DFT results

5-layer stack of MoS2 in AbA BcB CbC AcA CbC stacking, sites lettered from the bottom, anions in capitals by r2SCAN+rVV10 (remark: not checked against measurements) => valence band maximum relative to the vacuum above (at Γ) -5.537 eV, share of the valence band maximum on layer 1 from the bottom 6 %, share of the valence band maximum on layer 2 from the bottom 28 %, share of the valence band maximum on layer 3 from the bottom 39 %, share of the valence band maximum on layer 4 from the bottom 22 %, share of the valence band maximum on layer 5 from the bottom 5 %
single layer of SnS-type SnTe, at +1% biaxial strain, relaxed from a polar start by r2SCAN+rVV10 (remark: not checked against measurements) => valence band maximum relative to the vacuum above (at 0.80 of the way from Γ to X) -4.362 eV, conduction band minimum relative to the vacuum above (at 0.80 of the way from Γ to X) -3.348 eV
5-layer stack of WSe2 in AbA BcB CaC BcB CbC stacking, sites lettered from the bottom, anions in capitals by rev-vdW-DF2 with spin-orbit coupling (remark: not checked against measurements) => valence band maximum relative to the vacuum above (at Γ) -5.012 eV, share of the valence band maximum on layer 1 from the bottom 3 %, share of the valence band maximum on layer 2 from the bottom 24 %, share of the valence band maximum on layer 3 from the bottom 44 %, share of the valence band maximum on layer 4 from the bottom 25 %, share of the valence band maximum on layer 5 from the bottom 4 %
antiparallel-stacked heterobilayer of SnS₂ atop GaSe with the stacking sequence AbbA CbA, sites lettered from the bottom, anions in capitals, strained to a common lattice by rev-vdW-DF2 with spin-orbit coupling (remark: not checked against measurements) => valence band maximum relative to the vacuum above (at 0.24 of the way from Γ to K) -6.067 eV, share of the valence band maximum on layer 1 from the bottom 89 %, share of the valence band maximum on layer 2 from the bottom 11 %, conduction band minimum relative to the vacuum above (at M) -5.526 eV, share of the conduction band minimum on layer 1 from the bottom 4 %, share of the conduction band minimum on layer 2 from the bottom 96 %
α-In₂Se₃-structured Ga₂S₃ single layer, relaxed from a polar start, fourfold metal below and sixfold above by HSE06 on r2SCAN+rVV10 geometries (remark: not checked against measurements) => valence band maximum relative to the vacuum above (at 0.31 of the way from Γ to M) -7.505 eV, conduction band minimum relative to the vacuum above (at M) -4.750 eV
SnSe₂ monolayer on a polar CuInP₂Se₆ monolayer, √3×√3 on 1×1 cells, rotated by 30°, the polar layer strained to fit, the polar layer's dipole away from SnSe2, which lies on its side without the Cu by HSE06 on r2SCAN+rVV10 geometries (remark: not checked against measurements) => valence band maximum relative to the vacuum above (at 0.31 of the way from Γ to K in the supercell's folded zone) -6.545 eV, share of the valence band maximum on layer 1 from the bottom 2 %, share of the valence band maximum on layer 2 from the bottom 98 %, conduction band minimum relative to the vacuum above (at M in the supercell's folded zone) -5.039 eV, share of the conduction band minimum on layer 1 from the bottom 4 %, share of the conduction band minimum on layer 2 from the bottom 96 %
SnSe₂ monolayer supported on a polar α-In₂Se₃-like In₂S₃ monolayer, 1×1 on 1×1 cells, the polar layer strained to fit, the polar layer's dipole towards SnSe2, which lies on its fourfold side by rev-vdW-DF2 with spin-orbit coupling (remark: not checked against measurements) => valence band maximum relative to the vacuum above (at Γ) -5.706 eV, share of the valence band maximum on layer 1 from the bottom 100 %, share of the valence band maximum on layer 2 from the bottom 0.00 %, conduction band minimum relative to the vacuum above (at M) -5.426 eV, share of the conduction band minimum on layer 1 from the bottom 5 %, share of the conduction band minimum on layer 2 from the bottom 95 %
a parallel bilayer of H-MoTe2 in AbA BcB stacking, at +1% biaxial strain, sites lettered from the bottom, anions in capitals by optB86b-vdW (remark: not checked against measurements) => valence band maximum relative to the vacuum above -4.983 eV, conduction band minimum relative to the vacuum above -4.072 eV
vertical heterostructure of bottom MoS₂ (AbA), middle WS₂ (BcB) and top MoS₂ (AbA) monolayers, sites lettered from the bottom, anions in capitals, strained to a common lattice by optB86b-vdW (remark: not checked against measurements) => valence band maximum relative to the vacuum above -5.437 eV, conduction band minimum relative to the vacuum above -4.365 eV
a parallel bilayer of PtS2 on GaS in AbbA BcA stacking, sites lettered from the bottom, anions in capitals, strained to a common lattice by rev-vdW-DF2 (remark: not checked against measurements) => valence band maximum relative to the vacuum above -6.244 eV, conduction band minimum relative to the vacuum above -4.812 eV
a bilayer of H-MoSTe (Te-Mo-S from the bottom) on WSe2 in AbA BaB stacking, sites lettered from the bottom, anions in capitals, strained to a common lattice by HSE06 on r2SCAN+rVV10 geometries (remark: not checked against measurements) => valence band maximum relative to the vacuum above (at Γ) -6.370 eV, share of the valence band maximum on layer 1 from the bottom 2 %, share of the valence band maximum on layer 2 from the bottom 98 %, conduction band minimum relative to the vacuum above (at K) -5.127 eV, share of the conduction band minimum on layer 1 from the bottom 100 %, share of the conduction band minimum on layer 2 from the bottom 0.00 %
AbC AcB-stacked antiparallel bilayer ZrSe₂, at -4% biaxial strain, sites lettered from the bottom, anions in capitals by r2SCAN+rVV10 (remark: not checked against measurements) => valence band maximum relative to the vacuum above (at Γ) -5.476 eV, share of the valence band maximum on layer 1 from the bottom 85 %, share of the valence band maximum on layer 2 from the bottom 15 %, conduction band minimum relative to the vacuum above (at M) -5.306 eV, share of the conduction band minimum on layer 1 from the bottom 2 %, share of the conduction band minimum on layer 2 from the bottom 98 %
5-layer stack of BN in Ab Ba Ab Ba Ab stacking, sites lettered from the bottom, anions in capitals by optB86b-vdW (remark: not checked against measurements) => valence band maximum relative to the vacuum above -5.996 eV, conduction band minimum relative to the vacuum above -1.759 eV
a bilayer of α-In2Se3 (fourfold side down) in AbBcA CaAbC stacking, sites lettered from the bottom, anions in capitals by rev-vdW-DF2 with spin-orbit coupling (remark: not checked against measurements; rough, as the gap is nearly or fully closed; a layer's own planes slip at some shifts, so it may keep its form only by symmetry) => valence band maximum relative to the vacuum above (at 0.04 of the way from Γ to K) -6.454 eV, share of the valence band maximum on layer 1 from the bottom 78 %, share of the valence band maximum on layer 2 from the bottom 22 %, conduction band minimum relative to the vacuum above (at 0.04 of the way from Γ to K) -6.439 eV, share of the conduction band minimum on layer 1 from the bottom 5 %, share of the conduction band minimum on layer 2 from the bottom 95 %
AbA BaB-stacked van der Waals heterostructure of monolayer WSSe (S-W-Se, S side down) on monolayer MoSe₂, sites lettered from the bottom, anions in capitals, strained to a common lattice by rev-vdW-DF2 with spin-orbit coupling (remark: not checked against measurements) => valence band maximum relative to the vacuum above (at K) -4.739 eV, share of the valence band maximum on layer 1 from the bottom 100 %, share of the valence band maximum on layer 2 from the bottom 0.00 %, conduction band minimum relative to the vacuum above (at K) -3.722 eV, share of the conduction band minimum on layer 1 from the bottom 0.00 %, share of the conduction band minimum on layer 2 from the bottom 100 %
stack of MoSe2, WSe2 and WSe2 (bottom to top) in AbA BcB AbA stacking, sites lettered from the bottom, anions in capitals, strained to a common lattice by rev-vdW-DF2 with spin-orbit coupling (remark: not checked against measurements) => valence band maximum relative to the vacuum above (at K) -5.036 eV, share of the valence band maximum on layer 1 from the bottom 1 %, share of the valence band maximum on layer 2 from the bottom 98 %, share of the valence band maximum on layer 3 from the bottom 1 %, conduction band minimum relative to the vacuum above (at 0.56 of the way from Γ to K) -4.092 eV, share of the conduction band minimum on layer 1 from the bottom 53 %
antiparallel bilayer of HfS2 on H-MoTe2 in AbA CbA stacking, sites lettered from the bottom, anions in capitals, strained to a common lattice by optB86b-vdW (remark: not checked against measurements; rough, as the gap is nearly or fully closed) => valence band maximum relative to the vacuum above -5.412 eV, conduction band minimum relative to the vacuum above -5.387 eV
3-layer stack of GaS in AbbA BccB AbbA stacking, sites lettered from the bottom, anions in capitals by HSE06 on r2SCAN+rVV10 geometries (remark: not checked against measurements) => valence band maximum relative to the vacuum above (at 0.12 of the way from Γ to M) -6.347 eV, share of the valence band maximum on layer 1 from the bottom 24 %, share of the valence band maximum on layer 2 from the bottom 52 %, share of the valence band maximum on layer 3 from the bottom 24 %, conduction band minimum relative to the vacuum above (at M) -3.677 eV, share of the conduction band minimum on layer 1 from the bottom 18 %
a parallel bilayer of ZrS2 on H-MoTe2 in AbA CaB stacking, sites lettered from the bottom, anions in capitals, strained to a common lattice by r2SCAN+rVV10 (remark: not checked against measurements; rough, as the gap is nearly or fully closed) => valence band maximum relative to the vacuum above (at K) -5.418 eV, share of the valence band maximum on layer 1 from the bottom 100 %, share of the valence band maximum on layer 2 from the bottom 0.00 %, conduction band minimum relative to the vacuum above (at M) -5.414 eV, share of the conduction band minimum on layer 1 from the bottom 0.00 %, share of the conduction band minimum on layer 2 from the bottom 100 %
antiparallel-stacked heterobilayer of SnS₂ atop GaS with the stacking sequence AbbA CbA, sites lettered from the bottom, anions in capitals, strained to a common lattice by rev-vdW-DF2 (remark: not checked against measurements) => valence band maximum relative to the vacuum above -6.324 eV, conduction band minimum relative to the vacuum above -5.399 eV
single-layer ZrSe₂ capped with an oppositely oriented SnSe₂ monolayer in the AbC AcB arrangement, sites lettered from the bottom, anions in capitals, strained to a common lattice by DFT-LDA (remark: not checked against measurements) => valence band maximum relative to the vacuum above -5.672 eV, conduction band minimum relative to the vacuum above -5.390 eV
an SnS-type monolayer of SnSe, at +1% biaxial strain, relaxed from a polar start by r2SCAN meta-GGA (remark: not checked against measurements) => valence band maximum relative to the vacuum above -4.841 eV, conduction band minimum relative to the vacuum above -3.236 eV
5L-WS₂ in the AbA/BaB/AbA/BaB/AbA configuration, sites lettered from the bottom, anions in capitals by rev-vdW-DF2 with spin-orbit coupling (remark: not checked against measurements) => valence band maximum relative to the vacuum above (at Γ) -5.367 eV, share of the valence band maximum on layer 1 from the bottom 6 %, share of the valence band maximum on layer 2 from the bottom 26 %, share of the valence band maximum on layer 3 from the bottom 37 %, share of the valence band maximum on layer 4 from the bottom 26 %, share of the valence band maximum on layer 5 from the bottom 6 %
vdW heterobilayer (top layer HfSe₂, bottom layer ZrSe₂, 0° twist, AbC AbC stacking), sites lettered from the bottom, anions in capitals, strained to a common lattice by rev-vdW-DF2 with spin-orbit coupling (remark: not checked against measurements) => valence band maximum relative to the vacuum above (at Γ) -5.474 eV, share of the valence band maximum on layer 1 from the bottom 60 %, share of the valence band maximum on layer 2 from the bottom 40 %, conduction band minimum relative to the vacuum above (at M) -5.318 eV, share of the conduction band minimum on layer 1 from the bottom 91 %, share of the conduction band minimum on layer 2 from the bottom 9 %
parallel heterobilayer of ZrS₂ on GaSe with AbbA CaB stacking, sites lettered from the bottom, anions in capitals, strained to a common lattice by r2SCAN+rVV10 (remark: not checked against measurements) => valence band maximum relative to the vacuum above (at 0.17 of the way from Γ to K) -6.036 eV, share of the valence band maximum on layer 1 from the bottom 92 %, share of the valence band maximum on layer 2 from the bottom 8 %, conduction band minimum relative to the vacuum above (at M) -5.243 eV, share of the conduction band minimum on layer 1 from the bottom 1 %, share of the conduction band minimum on layer 2 from the bottom 99 %
AbA CaC stacking configuration of the H-MoSTe-on-MoSe₂ bilayer (S-Mo-Te, S facing MoSe₂), sites lettered from the bottom, anions in capitals, strained to a common lattice by DFT-LDA (remark: not checked against measurements) => valence band maximum relative to the vacuum above -3.806 eV, conduction band minimum relative to the vacuum above -3.550 eV
4-layer stack of InSe in AbbA BccB CaaC AbbA stacking, sites lettered from the bottom, anions in capitals by DFT-LDA (remark: not checked against measurements) => valence band maximum relative to the vacuum above -5.555 eV, conduction band minimum relative to the vacuum above -4.884 eV
monolayer GaSe on a polar monolayer of α-In2Se3-type Ga2Se3, 1×1 on 1×1 cells, the polar layer strained to fit, the polar layer's dipole towards GaSe, which lies on its fourfold side by optB86b-vdW (remark: not checked against measurements) => valence band maximum relative to the vacuum above -4.968 eV, conduction band minimum relative to the vacuum above -4.190 eV
an antiparallel bilayer of GaS on H-MoTe2 in AbA BaaB stacking, sites lettered from the bottom, anions in capitals, strained to a common lattice by rev-vdW-DF2 with spin-orbit coupling (remark: not checked against measurements) => valence band maximum relative to the vacuum above (at K) -5.021 eV, share of the valence band maximum on layer 1 from the bottom 100 %, share of the valence band maximum on layer 2 from the bottom 0.00 %, conduction band minimum relative to the vacuum above (at K) -4.084 eV, share of the conduction band minimum on layer 1 from the bottom 100 %, share of the conduction band minimum on layer 2 from the bottom 0.00 %
5-layer stack of GaSe in AbbA BccB CaaC AbbA BccB stacking, sites lettered from the bottom, anions in capitals by HSE06 on r2SCAN+rVV10 geometries (remark: not checked against measurements) => valence band maximum relative to the vacuum above (at Γ) -5.698 eV, share of the valence band maximum on layer 1 from the bottom 7 %, share of the valence band maximum on layer 2 from the bottom 23 %, share of the valence band maximum on layer 3 from the bottom 33 %, share of the valence band maximum on layer 4 from the bottom 27 %, share of the valence band maximum on layer 5 from the bottom 10 %
bilayer of WSSe (S-W-Se from the bottom) on MoSSe (Se-Mo-S from the bottom) in AbA CbC stacking, sites lettered from the bottom, anions in capitals, strained to a common lattice by rev-vdW-DF2 (remark: not checked against measurements) => valence band maximum relative to the vacuum above -4.795 eV, conduction band minimum relative to the vacuum above -3.846 eV
an SnS-type monolayer of GeS, at -2% biaxial strain, relaxed from a polar start by DFT-LDA (remark: not checked against measurements) => valence band maximum relative to the vacuum above -4.332 eV, conduction band minimum relative to the vacuum above -3.499 eV